Computed values

ordered Ge0.0625Si0.9375 (space group Amm2), biaxial ε∥ = -1.6%, (010) plane
functional: PBEsol
unit-cell edge length a: 3.800 Å
cell parameter along the b axis: 7.792 Å
c-axis lattice parameter: 21.43 Å
crystallographic density Dx: 2.585 g/cm^3
average nearest-neighbour interatomic distance: 2.335 Å
shortest Si nearest-neighbour distance: 2.330 Å

ordered Mg0.2Cd0.4Zn0.4O (space group C2/m), uniaxial [100] strain of -1.5%
functional: PBE
unit-cell edge length a: 9.851 Å
cell parameter along the b axis: 4.571 Å
c-axis lattice parameter: 7.108 Å
crystallographic density Dx: 6.633 g/cm^3
average nearest-neighbour interatomic distance: 2.134 Å
shortest Zn nearest-neighbour distance: 2.110 Å